Task: estimate the ωB97M-V/SMD//B3LYP-D4 result for the first transition state in the aqueous cleavage of the Si-Si bond of SiH3-SiH3 (a cluster model of silicon) by water (4 further explicit waters, in pure water, associative path; at this point: Si-O forms and 2 H transfers).
Answer: Wiberg bond index of the Si–Si bond to the leaving group 0.98, IAO atomic charge at the Si centre 0.51 e, IAO partial charge of the leaving silicon atom 0.33 e and Si-O Wiberg bond order (forming bond) 0.29

Q: What does ωB97M-V/SMD//B3LYP-D4 give for the first transition state in the aqueous cleavage of the Si-Si bond of Si(SiH₃)₂(OH)-SiH₃ (a cluster model of silicon) by OH⁻ (4 further explicit waters, etchant at 1 mol/L, associative path; at this point: Si-O forms and H transfer)?
A: The Wiberg bond index of the Si–Si bond to the leaving group is 0.96, the IAO atomic charge at the Si centre is 0.52 e, the IAO partial charge of the leaving silicon atom is 0.36 e and the Si-O Wiberg bond order (forming bond) is 0.09.

Task: estimate the ωB97M-V/SMD//B3LYP-D4 result for the first transition state in the aqueous cleavage of the Si-Si bond of SiH(SiH3)2-SiH3 (a cluster model of silicon) by F⁻ (no further explicit waters, etchant at 1 mol/L, associative path; at this point: Si-F forms).
Answer: Wiberg bond index of the Si–Si bond to the leaving group 0.99, IAO atomic charge at the Si centre 0.13 e, IAO partial charge of the leaving silicon atom 0.42 e and Si-F Wiberg bond order (forming bond) 0.12

Q: What does ωB97M-V/SMD//B3LYP-D4 give for the second transition state in the aqueous cleavage of the Si-Si bond of Si(SiH3)3-SiH3 (a cluster model of silicon) by OH⁻ with N(CH3)4⁺ (3 further explicit waters, etchant at 1 mol/L, its parts already together, associative path; at this point: Si-Si breaks)?
A: The Wiberg bond index of the Si–Si bond to the leaving group is 0.53, the IAO atomic charge at the Si centre is 0.39 e and the IAO partial charge of the leaving silicon atom is 0.00 e.

Task: estimate the ωB97M-V/SMD//B3LYP-D4 result for the second transition state in the aqueous cleavage of the Si-Si bond of SiH2(NH2)-SiH3 (a cluster model of silicon-rich nitride) by water (3 further explicit waters, in pure water, associative path; at this point: Si-Si breaks).
Answer: Wiberg bond index of the Si–Si bond to the leaving group 0.07, IAO atomic charge at the Si centre 1.31 e and IAO partial charge of the leaving silicon atom -0.28 e

Q: What does ωB97M-V/SMD//B3LYP-D4 give for the first transition state in the aqueous cleavage of the Si-Si bond of Si(SiH₃)(OH)₂-SiH₃ (a cluster model of silicon) by OH⁻ (6 further explicit waters, etchant at 1 mol/L, associative path; at this point: Si-O forms and 2 H transfers)?
A: The Wiberg bond index of the Si–Si bond to the leaving group is 0.93, the IAO atomic charge at the Si centre is 1.06 e, the IAO partial charge of the leaving silicon atom is 0.33 e and the Si-O Wiberg bond order (forming bond) is 0.10.

Task: estimate the ωB97M-V/SMD//B3LYP-D4 result for the transition state in the aqueous cleavage of the Si-Si bond of SiH(SiH3)2-SiH3 (a cluster model of silicon) by HF (2 further explicit waters, etchant at 1 mol/L, direct path with no adduct; at this point: Si-F forms, Si-Si breaks and 3 H transfers).
Answer: Wiberg bond index of the Si–Si bond to the leaving group 0.20, IAO atomic charge at the Si centre 0.65 e, IAO partial charge of the leaving silicon atom -0.15 e and Si-F Wiberg bond order (forming bond) 0.52

Q: What does ωB97M-V/SMD//B3LYP-D4 give for the first transition state in the aqueous cleavage of the Si-Si bond of Si(OH)3-Si(GeH3)3 (a cluster model of SiGe) by F⁻ (3 further explicit waters, etchant at 1 mol/L, associative path; at this point: Si-F forms)?
A: The Wiberg bond index of the Si–Si bond to the leaving group is 0.84, the IAO atomic charge at the Si centre is 1.59 e, the IAO partial charge of the leaving silicon atom is -0.12 e and the Si-F Wiberg bond order (forming bond) is 0.23.

Task: estimate the ωB97M-V/SMD//B3LYP-D4 result for the second transition state in the aqueous cleavage of the Si-Si bond of Si(OH)3-SiH2BH3⁻ (a cluster model of boron-doped silicon) by OH⁻ (3 further explicit waters, etchant at 1 mol/L, associative path; at this point: Si-Si breaks and H transfer) (remark: continuum solvation is poor at so high a charge).
Answer: Wiberg bond index of the Si–Si bond to the leaving group 0.34, IAO atomic charge at the Si centre 1.79 e and IAO partial charge of the leaving silicon atom -0.24 e

Q: What does ωB97M-V/SMD//B3LYP-D4 give for the first transition state in the aqueous oxidation of the Si-Si bond of SiH2(OH)-SiH3 (a cluster model of silicon) by H2O2 with F⁻ (3 further explicit waters, etchant at 1 mol/L, its parts already together, multistep oxidation; at this point: Si-O forms and H transfer) (remark: the vibrations don't confirm a saddle)?
A: The Wiberg bond index of the Si–Si bond to the leaving group is 0.96, the IAO atomic charge at the Si centre is 0.86 e, the IAO partial charge of the leaving silicon atom is 0.34 e and the Si-O Wiberg bond order (forming bond) is 0.15.

Task: estimate the ωB97M-V/SMD//B3LYP-D4 result for the first intermediate in the aqueous cleavage of the Si-Si bond of Si(OH)3-Si(SiH3)(GeH3)2 (a cluster model of SiGe) by HF2⁻ (3 further explicit waters, etchant at 1 mol/L, associative path; at this point: adduct).
Answer: Wiberg bond index of the Si–Si bond to the leaving group 0.82, IAO atomic charge at the Si centre 1.61 e, IAO partial charge of the leaving silicon atom -0.20 e and new-bond Si–F Wiberg index 0.40

Task: estimate the ωB97M-V/SMD//B3LYP-D4 result for the intermediate in the aqueous oxidation of the Si-Si bond of SiHF2-SiH3 (a cluster model of silicon) by H2O2 with HCl (3 further explicit waters, etchant at 1 mol/L, its parts already together, multistep oxidation; at this point: adduct).
Answer: Wiberg bond index of the Si–Si bond to the leaving group 0.90, IAO atomic charge at the Si centre 1.31 e, IAO partial charge of the leaving silicon atom 0.30 e and new-bond Si–O Wiberg index 0.45